{"compound": "CGe5Si5Sn", "space_group": "Cm", "method": "r2SCAN", "density of states within about 0.4 eV of the Fermi level [states/eV per atom]": 0.078}
{"compound": "Bi5InLa2", "space_group": "Cmmm", "system": "substitutional Hg on the In site (HgIn), site fraction 1/4", "method": "PBEsol", "substitution energy [eV]": -0.01}
{"compound": "Be17Hf2", "space_group": "R-3m", "system": "neutral vacancy on the Be sublattice (VBe) (12-fold site), 38-atom host supercell, Be-rich regime", "method": "HSE06", "remark": "doubtful: it includes the strain energy of another functional's geometry", "defect formation energy [eV]": 2.11}
{"compound": "Ba4Ag3Cu", "space_group": "Pmm2", "method": "r2SCAN+SOC", "density of states within about 0.4 eV of the Fermi level [states/eV per atom]": 0.736}
{"compound": "chromium diarsenide(100)", "space_group": "Cmc2_1", "system": "9.1-Å-thick slab", "method": "r2SCAN", "net moment [μB/atom]": 0.92}
{"compound": "MoTaW4", "space_group": "P2_1/m", "system": "substitutional Ti on the Ta site (TiTa), site fraction 1/4", "method": "r2SCAN", "lattice constant a [Å]": 5.498, "lattice constant b [Å]": 4.492, "lattice constant c [Å]": 7.800, "mean distance from the doped site to its 8 nearest neighbours [Å]": 2.763, "change in volume per atom [%]": -0.559}
{"compound": "La3Zn2", "space_group": "I4/mmm", "system": "(001) surface, 9.5 Å film", "method": "r2SCAN", "work function [eV]": 2.78}
{"compound": "Fe2HfO9Sr3", "space_group": "P-3m1", "system": "neutral vacancy on the Sr sublattice (VSr) (site 2 of 2), supercell size: 45 atoms", "method": "HSE06", "calculated widest gap near the Fermi level [eV]": 0.234, "calculated gap between filled and empty levels [eV]": 0.234, "net spin moment of the cell [μB]": 22, "largest spin moment on one atom [μB]": 3.923}
{"compound": "NbPd5Zn", "space_group": "P4/mmm", "system": "substitutional Li on the Zn site (LiZn), site fraction 1/4", "method": "r2SCAN", "lattice constant a [Å]": 3.981, "lattice constant c [Å]": 6.864, "mean distance from the doped site to its 8 nearest neighbours [Å]": 2.509, "change in volume per atom [%]": -0.656}
{"compound": "AlGePt4Sc2(010)", "space_group": "Amm2", "system": "5.3-Å-thick slab", "method": "r2SCAN+SOC", "density of states within about 0.2 eV of the Fermi level [states/eV per atom]": 0.504}
{"compound": "AlMg6Zn", "space_group": "C2/m", "system": "substitutional Sn on the Zn site (SnZn), site fraction 1/4", "method": "HSE06", "remark": "doubtful: it includes the strain energy of another functional's geometry", "substitution energy [eV]": -0.06}
{"compound": "aluminum sulfide", "space_group": "C2/m", "method": "LAK", "calculated band gap [eV]": 2.46, "measured": "Al2S3 (wurtzite): band gap 4.1 eV (298 K)"}